First-principles data

When R3c Ag3AsS3 (11-20) covered by Fm-3m TiC (100) is calculated with r²SCAN+rVV10 with HSE06 band edges (remark: this method failed a lab check: a barrier's change between two metals on one substrate), the n-type SBH is 1.56 eV and the p-type SBH is 0.219 eV.

When Cmc21 BaMgF4 (010) covered by P63/mmc Ti (10-11) is calculated with r²SCAN+rVV10 with HSE06 band edges (remark: this method failed a lab check: a barrier's change between two metals on one substrate), the n-type SBH is 1.54 eV and the p-type SBH is 7.92 eV.

When P63/mmc InSe (0001) covered by Pm-3m LaPd3 (111) is calculated with r²SCAN+rVV10 with HSE06 band edges (remark: this method failed a lab check: a barrier's change between two metals on one substrate), the n-type SBH is 0.285 eV and the p-type SBH is 0.836 eV.

When Pm-3m NdHg(100) on Fd-3m ZnGa2O4(100) is calculated with r²SCAN+rVV10 with HSE06 band edges (remark: this method failed a lab check: a barrier's change between two metals on one substrate; 4f levels left out), the n-type SBH is 0.234 eV and the p-type SBH is 4.18 eV.

We ran r²SCAN+rVV10 with HSE06 band edges on Pm-3m KTaO3 (110) covered by Fm-3m NbC (100) (remark: this method failed a lab check: a barrier's change between two metals on one substrate) and found that its n-type SBH is -0.253 eV and its p-type SBH is 3.68 eV.

We ran r²SCAN with HSE06 band edges on La in contact with InGaAs2 (001) (remark: this method failed a lab check: a barrier's change between two contacts on one III–V crystal; this method failed a lab check: a barrier's change between two nitrides or other such compounds on Si or Ge) and found that its n-type SBH is -0.404 eV and its p-type SBH is 0.923 eV.

We ran r²SCAN+rVV10 with HSE06 band edges on Cmcm CaPtO3 (010) covered by P63/mmc Mg (0001), fit 2 (remark: this method failed a lab check: a barrier's change between two metals on one substrate) and found that its n-type SBH is 0.590 eV and its p-type SBH is 2.52 eV.

We ran r²SCAN+rVV10 with HSE06 band edges on P-3m1 PtSe2(0001) on I4/mmm Ba2PbO4(101) (remark: this method failed a lab check: a barrier's change between two metals on one substrate) and found that its n-type SBH is 0.545 eV and its p-type SBH is 1.86 eV.

When Ni (001) deposited on PbWO4 (101) is calculated with r²SCAN+rVV10 with HSE06 band edges, the n-type SBH is 1.78 eV.

We ran r²SCAN+rVV10 with HSE06 band edges on P63/mmc Sr(10-11) on R-3 Y6WO12(11-20) (remark: this method failed a lab check: a barrier's change between two metals on one substrate) and found that its n-type SBH is 0.266 eV and its p-type SBH is 4.15 eV.

When Pm-3m LaPd3(110) on I4/mcm BaTe2(101) is calculated with r²SCAN+rVV10 with HSE06 band edges (remark: this method failed a lab check: a barrier's change between two metals on one substrate), the n-type SBH is 0.867 eV and the p-type SBH is 0.213 eV.

We ran r²SCAN+rVV10 with HSE06 band edges on Pm-3m LaAlO3 (110) covered by I4/mmm WSi2 (001) (remark: this method failed a lab check: a barrier's change between two metals on one substrate) and found that its n-type SBH is 0.696 eV and its p-type SBH is 4.17 eV.

We ran r²SCAN+rVV10 with HSE06 band edges on P-43m Cu3VSe4 (100) covered by I4/mmm MoSi2 (001) (remark: this method failed a lab check: a barrier's change between two metals on one substrate) and found that its n-type SBH is 0.640 eV and its p-type SBH is 1.06 eV.

We ran r²SCAN+rVV10 with HSE06 band edges on Pn-3m SiC2N4 (100) covered by P63/mmc Ti (10-10) (remark: this method failed a lab check: a barrier's change between two metals on one substrate) and found that its n-type SBH is 2.59 eV and its p-type SBH is 2.98 eV.

When 1L-SnO in contact with Bi (0001) is calculated with r²SCAN+rVV10 with HSE06 band edges (remark: this method failed a lab check: a barrier's change between two contacts, against spectra), the n-type SBH is 1.79 eV and the p-type SBH is 2.20 eV.

We ran r²SCAN+rVV10 with HSE06 band edges on P6/mmm ScB2(10-11) on F-43m AlAs(110) (remark: this method failed a lab check: a barrier's change between two metals on one substrate) and found that its n-type SBH is 0.882 eV and its p-type SBH is 1.10 eV.

We ran r²SCAN+rVV10 with HSE06 band edges on Pnma LaGaO3 (110) covered by P4/mmm MnPt (101) (remark: this method failed a lab check: a barrier's change between two metals on one substrate) and found that its n-type SBH is 2.48 eV and its p-type SBH is 3.03 eV.

When I4/mcm TlInSe2 (110) covered by Fm-3m Al (100) is calculated with r²SCAN+rVV10 with HSE06 band edges (remark: this method failed a lab check: a barrier's change between two metals on one substrate), the n-type SBH is 0.236 eV and the p-type SBH is 0.712 eV.

We ran r²SCAN+rVV10 with HSE06 band edges on Fm-3m Ag(111) on Pnma LaBO3(101), fit 3 (remark: this method failed a lab check: a barrier's change between two metals on one substrate) and found that its n-type SBH is 3.39 eV and its p-type SBH is 3.34 eV.

We ran r²SCAN+rVV10 with HSE06 band edges on I4/mcm AgAuF4 (100) covered by P63/mmc Ti (10-11) (remark: this method failed a lab check: a barrier's change between two metals on one substrate) and found that its n-type SBH is 0.490 eV and its p-type SBH is 1.81 eV.

When Fd-3m Bi2Ir2O7(111) on P63/mmc Li3P(0001) is calculated with r²SCAN+rVV10 with HSE06 band edges (remark: this method failed a lab check: a barrier's change between two metals on one substrate), the n-type SBH is 0.308 eV and the p-type SBH is 0.977 eV.

When Fm-3m Au(111) on P21/m ZrS3(001) is calculated with r²SCAN+rVV10 with HSE06 band edges (remark: this method failed a lab check: a barrier's change between two metals on one substrate), the n-type SBH is 0.129 eV and the p-type SBH is 1.84 eV.

We ran r²SCAN+rVV10 with HSE06 band edges on Aea2 Si2CN4 (100) covered by P6/mmm ScB2 (10-11) (remark: this method failed a lab check: a barrier's change between two metals on one substrate) and found that its n-type SBH is 2.94 eV and its p-type SBH is 2.83 eV.

When P21 Te2O5 (001) covered by P63/mmc Re (0001) is calculated with r²SCAN+rVV10 with HSE06 band edges (remark: this method failed a lab check: a barrier's change between two metals on one substrate), the n-type SBH is 0.716 eV and the p-type SBH is 2.62 eV.

When Cu3Au (111) deposited on ZnO (10−10) is calculated with r²SCAN+rVV10 with HSE06 band edges, the n-type SBH is 0.347 eV.

When P63/mmc AgCoO2 (0001) covered by I4/mcm Mo5Si3 (110) is calculated with r²SCAN+rVV10 with HSE06 band edges (remark: this method failed a lab check: a barrier's change between two metals on one substrate), the n-type SBH is 1.49 eV and the p-type SBH is 1.30 eV.

Experiment gives Au on CdSe a Schottky barrier for electrons of 0.49 eV (300 K, vacuum cleaved, photoresponse). When F-43m CdSe (110) covered by Fm-3m Au (111) is calculated with r²SCAN+rVV10 with HSE06 band edges (remark: this method failed a lab check: a barrier's change between two metals on one substrate), the n-type SBH is 0.225 eV and the p-type SBH is 1.16 eV.

We ran r²SCAN+rVV10 with HSE06 band edges on C2/m HgCdO2 (11-1) covered by Fm-3m Au (110) (remark: this method failed a lab check: a barrier's change between two metals on one substrate) and found that its n-type SBH is 0.192 eV and its p-type SBH is 1.66 eV.

When P31c Si3N4 (10-10) covered by C2/m NbAs2 (001) is calculated with r²SCAN+rVV10 with HSE06 band edges (remark: this method failed a lab check: a barrier's change between two metals on one substrate), the n-type SBH is 3.67 eV and the p-type SBH is 2.47 eV.

When P-1 HfZrO4 (001) [baddeleyite (001)] covered by Im-3m Nb (100) is calculated with r²SCAN+rVV10 with HSE06 band edges (remark: this method failed a lab check: a barrier's change between two metals on one substrate), the n-type SBH is 0.956 eV and the p-type SBH is 4.41 eV.

When Yb in contact with ZnSe (110) is calculated with r²SCAN with HSE06 band edges (remark: this method failed a lab check: a barrier's change between two contacts on one III–V crystal; this method failed a lab check: a barrier's change between two nitrides or other such compounds on Si or Ge), the n-type SBH is 0.304 eV and the p-type SBH is 1.99 eV.

When P-1 HfZrO4 (001) [baddeleyite (001)] covered by I4/mmm In (001) is calculated with r²SCAN+rVV10 with HSE06 band edges (remark: this method failed a lab check: a barrier's change between two metals on one substrate), the n-type SBH is 1.20 eV and the p-type SBH is 4.17 eV.